DFT results

ScAsSe$_{3}$ (P2$_{1}$/m) | PET-OMAD-S+D3(BJ) (machine-learned potential) | formation energy -0.9 eV/atom
Tl$_{3}$VSe$_{2}$S$_{2}$ (Fmm2) | DFT-r2SCAN | static dielectric constant 22
Ag$_{2}$CuIn (Pmm2) | DFT-r2SCAN (remark: doubtful: it relaxed to a cell whose proportions differ from the given one's by over 8%) | lowest optical phonon at the zone centre (negative if imaginary) 84.47 cm⁻¹
Hf2TaInC (P4/mmm) | DFT-r2SCAN | density 12.54 g/cm³ | mean distance to the nearest neighbour 2.377 Å | lattice constant a 4.579 Å | lattice constant c 4.199 Å | mean distance from the Ta site to its 2 nearest neighbours 2.099 Å
SrBiBS$_{4}$ (C2/m) | DFT-HSE06 | calculated smallest direct gap 2.684 eV
Ti$_{2}$Ag (I4/mmm) | SCAN | density of states within about 0.2 eV of the Fermi level 0.497 states/eV per atom | mean Fermi velocity 4.034 10⁵ m/s
AsNO (Cc) | DFT-PBEsol | lowest optical phonon at the zone centre (negative if imaginary) 175.3 cm⁻¹
Li$_{3}$TaSe$_{2}$Te$_{2}$ (Cmm2), under uniaxial strain of +1.5% in the [010] direction | r2SCAN+D3(BJ) | volume 32 Å³/atom
MgBiAsO4 (Cm) | r2SCAN+D3(BJ)-ATM | mean electronic relative permittivity 4.506 | long-wavelength refractive index (mean over directions) 2.123
PbRe$_{2}$O$_{6}$ (P$\bar{3}$1m) | DFT (LDA) | magnetic moment 0.2 μB/atom
SrCuAgGeS$_{3}$Se (P1), P = 2 GPa | DFT-HSE06 (remark: doubtful: this method may have relaxed the cell to another structure than the given one) | lowest optical phonon at the zone centre (negative if imaginary) 25.22 cm⁻¹
MgBeZn$_{2}$O$_{4}$ (I$\bar{4}$2m) | MS0 | calculated smallest direct gap 2.616 eV